When a surface O atom (bonded to Si, and to Hf of the adsorbate; 0.3 Å below the adsorbate-free surface's top heavy atom) beside the adsorbed product of the step O-HfI3* + H2O → O-HfI2(OH)* + HI (earlier: HfI4 binds at O-H and loses I as HI) on α-cristobalite SiO₂ (101) with silanol number α_OH = 4.9 nm⁻² (single silanols) (surface coverage 0.61 nm⁻²) is calculated with HSE06 ΔSCF on r2SCAN+rVV10 geometries (remark: its lab check passed, but had no case like this; the product may have lower forms), the O 1s XPS peak position on a binding-energy scale zeroed at the adsorbate-free surface's vacuum level and calibrated with one measured line is 537.22 eV and the O 1s CLS relative to the substrate component is -0.73 eV.

When a surface O atom (bonded to 3 Zr, and to Si of the adsorbate; 0.7 Å below the adsorbate-free surface's top heavy atom) beside reacted Si(nPr)Cl3 (split into C3H7Cl2Si (on O and Zr) and Cl (on Zr)) on hydroxylated (1̄11) surface of monoclinic ZrO₂ with 4.5 bridging OH groups per nm² (surface coverage 0.75 nm⁻²) is calculated with r2SCAN ΔSCF on r2SCAN+rVV10 geometries (remark: its lab check passed, but had no case like this; other products may be lower), the O 1s XPS peak position on a binding-energy scale zeroed at the adsorbate-free surface's vacuum level and calibrated with one measured line is 535.59 eV, the O 1s CLS relative to the substrate component is 0.93 eV, the O 1s CLS in the initial-state approximation, relative to the substrate peak is 0.59 eV and the core-hole screening contribution to the O 1s BE shift relative to the substrate signal is 0.34 eV.

When an O atom (bonded to C, and to Al of the surface) of intact adsorbed HCOOH on amorphous Al2O3 with 7.2 F per nm² (coverage 0.90 per nm²) is calculated with PBEsol ΔSCF on r2SCAN+rVV10 geometries (remark: its lab check passed, but had no case like this; one small patch, and a learned potential made the glass; the surface is metastable, as it has a lower form), the O 1s XPS peak position on a binding-energy scale zeroed at the adsorbate-free surface's vacuum level and calibrated with one measured line is 540.46 eV and the O 1s CLS relative to the substrate component is 2.72 eV.

When a surface O atom (bonded to 3 Ru, and to Hf of the adsorbate; 0.1 Å above the adsorbate-free surface's top heavy atom) beside intact adsorbed HfCp2Cl2 on Ru(0001), with a quarter layer of O in hcp hollows (2×2) (coverage 0.99 per nm²) is calculated with PBEsol ΔSCF on r2SCAN+rVV10 geometries (remark: its lab check passed, but had no case like this), the binding energy of the O 1s photoemission line (zero at the Fermi level, calibrated using one measured line) is 530.83 eV.

We ran HSE06 ΔSCF on r2SCAN+rVV10 geometries on a surface O atom (bonded to 2 Hf; accepting an H bond from N; 1.4 Å below the adsorbate-free surface's top heavy atom) beside reacted Hf(NMe2)4 (turned into C8H25HfN4 (with H from the slab, on Hf and O)) on am-HfO₂ with a surface OH concentration of 6.7 per nm² (surface coverage 0.84 nm⁻²) (remark: its lab check passed, but had no case like this; one small patch, and a learned potential made the glass; other products may be lower) and found that its O 1s XPS peak position on a binding-energy scale zeroed at the adsorbate-free surface's vacuum level and calibrated with one measured line is 534.21 eV and its O 1s CLS relative to the substrate component is -0.14 eV.

We ran HSE06 ΔSCF on r2SCAN+rVV10 geometries on an O atom (in CHO2; bonded to C, and to Zn of the surface) of reacted HCOOH (split into CHO2 (on In and Zn) and H (on O)) on clean a-InGaZnO₄ slab (surface coverage 0.86 nm⁻²) (remark: its lab check passed, but had no case like this; one small patch, and a learned potential made the glass; other products may be lower) and found that its O 1s XPS peak position on a binding-energy scale zeroed at the adsorbate-free surface's vacuum level and calibrated with one measured line is 538.28 eV and its O 1s CLS relative to the substrate component is 2.24 eV.

When an O atom (bonded to C and Pd; one of 4 alike) of gaseous bis(acetylacetonato)palladium (Pd(acac)2) (isolated molecule) is calculated with RPBE ΔSCF on r2SCAN+rVV10 geometries (remark: its lab check passed, but lacked some of these elements), the O 1s core-electron binding energy (CEBE) relative to vacuum after calibration to a single measured line is 537.01 eV and the ΔE_B(O 1s) relative to O bound to 2 H in H₂O(g) is -2.89 eV.

We ran LAK ΔSCF on r2SCAN geometries on an O atom (bonded to 3 W at 2.09 to 2.15 Å and 1 Hf at 2.25 Å; 1.4 Å outside the electrode's outer plane) in a stack of W(110)/a-HfO₂/W(110) stack with 6.2 extra O atoms per nm² (remark: atoms' shifts narrowly missed their lab check; one small model of the interface; the stack has a lower, rebuilt form; the oxide's binding energies are probably too high) and found that its oxygen 1s photoelectron binding energy E_b below the Fermi level, calibrated to one experimental reference line is 531.13 eV.

When an O atom (bonded to H and C) of gaseous 1-methoxy-2-methyl-2-propanol (Hmmp) (gas phase, single molecule) is calculated with PBEsol ΔSCF on r2SCAN+rVV10 geometries, the O 1s core-electron binding energy (CEBE) relative to vacuum after calibration to a single measured line is 538.11 eV and the ΔE_B(O 1s) relative to O bound to 2 H in H₂O(g) is -1.79 eV.

When a surface O atom (bonded to Ga, and to Mo of the adsorbate; 0.1 Å below the adsorbate-free surface's top heavy atom) beside the adsorbed product of the step O-H* + MoO2Cl2 → O-MoO2Cl* + HCl on OH/H₂O-terminated GaN(0001) (3:1, one adsorbate on each top Ga atom) (surface coverage 0.95 nm⁻²) is calculated with HSE06 ΔSCF on r2SCAN+rVV10 geometries (remark: its lab check passed, but had no case like this; the slab has an unscreened polarization field; the surface is metastable, as it has a lower form; the slab's own field lowers the top's lines by roughly 0.2 eV against the substrate's; the product may have lower forms), the O 1s XPS peak position on a binding-energy scale zeroed at the adsorbate-free surface's vacuum level and calibrated with one measured line is 535.03 eV.

We ran HSE06 ΔSCF on the mean line of the regular O atoms inside the amorphous HfO2 in a stack of HfO2/SiO2 on Si0.75Ge0.25(001) strained to Si (remark: one small model of the interface; the alloy is an ordered stand-in; includes this model's interface dipole) and found that its O 1s binding energy relative to the Si₀.₇₅Ge₀.₂₅ VBM, calibrated to one measured peak is 530.89 eV.